DFT results

## (111) SrTiO3/CaTiO3 perovskite SL, 1 and 1 cation planes in turn, stress-free, space group Pmn21, pseudocubic axes a ≤ b ≤ c, single domain at 0 K and fixed strain
DFT (LDA) results
remark: the same calculation in r2SCAN+rVV10 missed its lab check; functionals disagree over twofold along one direction; the cell is polar, so this may be a frozen ferroelectric's response; omits the quantum motion that keeps real SrTiO3 non-polar
static relative permittivity ε_r (lowest principal value): 128
intermediate principal static relative permittivity: 215
largest principal static dielectric constant: 240

## amorphous Ta2O5 surface bearing 4.7 OH groups per nm², reaction O-H* + Ru(C6H6)(chd) → O-Ru(chd)(C6H6·H)* (Ru(C6H6)(chd) = (benzene)(1,3-cyclohexadiene)ruthenium), 1.27 nm² cell, gas at 10 Pa
transition-state theory on r2SCAN+rVV10 results
remark: this method missed its lab check on sticking probabilities; a lower path may exist; one patch of a glass that a learned potential made; the slab has a lower form; with estimated vibrations
log10 of the pre-exponential factor for the reaction from the adsorbed state in s⁻¹ at 250 °C: 13.0
log k (base 10, k in s⁻¹) for the surface reaction from the adsorbed state at 250 °C: -1.3

## gas-phase reaction TiCp(OMe)3 → TiCpH(OMe)2 + HCHO
transition-state theory on r2SCAN-D4//PBE0-D3(BJ) results
remark: not checked against measurements; the saddle lies below the separated products
log10 k∞ (s⁻¹) at 200 °C: -11.8
log10 k∞ (s⁻¹) at 300 °C: -7.5
log10 k∞ (s⁻¹) at 400 °C: -4.5

## low-density amorphous InGaZnO4 (5.53 g/cm³), In atom (bonded to 5 O at 2.00 to 2.15 Å), defect-free, quenched sample 6
r2SCAN with semicore states results
remark: such values missed their lab check, which had only other elements; a learned potential made the glass
C_Q(¹¹⁵In): 195 MHz

## hexagonal GaN (space group P63mc), V_Ga at the c-type threading screw dislocation, Burgers vector [0001], line along [0001], lowest core structure found, one defect per 10.4 Å of line
HSE06 on r2SCAN geometries results
remark: not checked against measurements
stable q (core site, E_F − E_V = E_g/2): 1 e
most stable charge state in the bulk with the Fermi level at mid-gap: -1 e
Fermi level above the bulk VBM at which the defect at the core changes between charge states +1 and 0: 1.83 eV
Fermi level above the bulk VBM at which the defect at the core changes between charge states 0 and -1: 2.11 eV
Fermi level above the bulk VBM at which the defect in the bulk changes between charge states +1 and 0: 0.71 eV
Fermi level above the bulk VBM at which the defect in the bulk changes between charge states 0 and -1: 1.47 eV

## clean tungsten (110) versus OH-terminated amorphous SiO2 (4.1 OH/nm²), initial uptake of methoxo(methyl)bis(methylcyclopentadienyl)hafnium after the inhibitor butanal (100 Pa; a layer with a one-molecule gap in each cell wherever it stays), precursor at 10 Pa
transition-state theory on rev-vdW-DF2//r2SCAN+rVV10 (no better than guessing on published processes) results
remark: this method missed its lab check on sticking probabilities; first steps on ideal surfaces, not a film's selectivity; one patch of a glass that a learned potential made; the reference surface relaxed to a lower form; the slab has a lower form; this approach missed its lab check on selectivity; uptake on W(110) may be too high
decadic logarithm of the uptake rate ratio r(W(110))/r(SiO2) at 150 °C: -9.9
decadic logarithm of the uptake rate ratio r(W(110))/r(SiO2) at 250 °C: -8.7
decadic logarithm of the uptake rate ratio r(W(110))/r(SiO2) at 350 °C: -7.4

## hexagonal ZnO (space group P63mc), wurtzite structure, in tension along [10-10], other stresses relaxed
DFT (PBEsol) results
Cauchy stress at 1% tensile strain: 1.17 GPa
Cauchy stress at 2.5% tensile strain: 2.99 GPa
Cauchy stress at 5% tensile strain: 6.16 GPa
Cauchy stress at 7.5% tensile strain: 9.52 GPa
Cauchy stress at 10% tensile strain: 12.9 GPa
Cauchy stress at 12.5% tensile strain: 16.1 GPa

## the gas-phase dissociative electron attachment e⁻ + TaCl2Br2 → TaClBr2 + Cl⁻
B2GP-PLYP-D3(BJ)//ωB97X-D3(BJ) results
remark: not checked against measurements; a ground state's spin is unsure
0 K thermochemical limit for the reaction: 1.04 eV